Computed values

Calculations on La<sub>3</sub>LuBeS<sub>7</sub> [P6<sub>3</sub>] with DFT-r2SCAN yield a mean on site force constant (La) of 107 N/m, a mean on site force constant (Lu) of 186 N/m, a mean on site force constant (Be) of 106 N/m and a mean on site force constant (S) of 105 N/m. Calculations on AgCuIn<sub>2</sub>Se<sub>4</sub> [I-42m] (300 K) with r²SCAN+rVV10 yield a median free path (heat carriers) of 35 nm, a median speed (heat carriers) of 1.6 km/s and a median lifetime (heat carriers) of 20 ps. Calculations on TaS<sub>3</sub> [C2/m] with r²SCAN+rVV10 yield a rms displacement at 298 K (Ta, a) of 0.082 Å, a rms displacement at 298 K (Ta, b) of 0.068 Å, a rms displacement at 298 K (Ta, c) of 0.075 Å, a rms displacement at 298 K (S, a) of 0.094 Å, a rms displacement at 298 K (S, b) of 0.081 Å and a rms displacement at 298 K (S, c) of 0.090 Å. Calculations on the Ca(2p) photoemission peak of CaCu<sub>2</sub>Al<sub>2</sub> [I4/mmm] (reference: calcium, in space group 225) with DFT-r2SCAN yield a binding energy from the Fermi level of 345.09 eV, a binding energy shift of -1.11 eV, an initial state part of the shift of -1.60 eV and a screening part of the shift of 0.49 eV. Calculations on holes in Ca3SiO5 [P63mc] with r²SCAN with spin–orbit coupling yield a Seebeck coefficient at 300 K (doping 1e+18 per cm³) of 703 μV/K, a Seebeck coefficient at 300 K (doping 1e+19 per cm³) of 505 μV/K, a Seebeck coefficient at 300 K (doping 1e+20 per cm³) of 304 μV/K and a Seebeck coefficient at 300 K (doping 1e+21 per cm³) of 91 μV/K. Calculations on RbBe<sub>2</sub>(BO<sub>3</sub>)F<sub>2</sub> [R32] with DFT-r2SCAN yield a static dielectric constant of 4.8. Calculations on CuCdAlS<sub>3</sub> [Cm] with DFT-r2SCAN (remark: without LO-TO splitting) yield a highest zone-center phonon of 470 cm⁻¹. With r²SCAN+rVV10, we obtain for GeSiF<sub>6</sub> [Fmmm] (remark: has imaginary modes; without LO-TO splitting) a highest zone-center phonon of 733 cm⁻¹. With DFT-HSE06, we obtain for Ho<sub>2</sub>HgO<sub>4</sub> [C2/m] an electronic permittivity of 4.16, a refractive index of 2.04, a birefringence of 0.140, a reflectance below the gap of 0.117 and an electronic polarisability of 12.5 Å³ per formula unit. Calculations on ZnP [P-1] with DFT-r2SCAN yield a mean phonon frequency of 210 cm-1, a Debye temperature of the mean phonon frequency of 404 K, a widest phonon gap of 68 cm-1, a zero point energy of 39.1 meV/atom and an isochoric specific heat at 298 K of 0.465 J/(g K). Calculations on Mg<sub>2</sub>(PO<sub>4</sub>)(OH) [Pnma] with DFT-r2SCAN yield a rms displacement along one axis at 298 K (Mg) of 0.077 Å, a rms displacement along one axis at 298 K (H) of 0.168 Å, a rms displacement along one axis at 298 K (P) of 0.065 Å and a rms displacement along one axis at 298 K (O) of 0.091 Å. With DFT-PBEsol, we obtain for monoclinic Cr<sub>3</sub>S<sub>4</sub> a plasma energy (carriers by spin, each) of 1.3 eV, a states at Fermi level (carriers by spin, each) of 0.43 per eV per atom, an electron phonon coupling lambda (carriers by spin, each) of 0.66 and a transport electron phonon coupling (carriers by spin, each) of 0.64. With DFT-r2SCAN, we obtain for Mg<sub>2</sub>VN<sub>3</sub> [Cmc2<sub>1</sub>] a static dielectric constant of 11.9. With DFT-HSE06, we obtain for Cu<sub>4</sub>O(SeO<sub>3</sub>)<sub>3</sub> [P-1] an electronic permittivity of 3.41, a refractive index of 1.85, a birefringence of 0.073, a reflectance below the gap of 0.088 and an electronic polarisability of 25.9 Å³ per formula unit. With r²SCAN with spin–orbit coupling, we obtain for electrons as charge carriers in RbCdZrF<sub>7</sub> [Cmcm] a Seebeck coefficient at 900 K (doping 1e+18 per cm³) of -577 μV/K, a Seebeck coefficient at 900 K (doping 1e+19 per cm³) of -379 μV/K, a Seebeck coefficient at 900 K (doping 1e+20 per cm³) of -191 μV/K and a Seebeck coefficient at 900 K (doping 1e+21 per cm³) of -47 μV/K. Calculations on Sr<sub>3</sub>In(BO<sub>3</sub>)<sub>3</sub> [R-3] with DFT-r2SCAN yield a rms displacement along one axis at 298 K (Sr) of 0.085 Å, a rms displacement along one axis at 298 K (In) of 0.070 Å, a rms displacement along one axis at 298 K (B) of 0.077 Å and a rms displacement along one axis at 298 K (O) of 0.094 Å.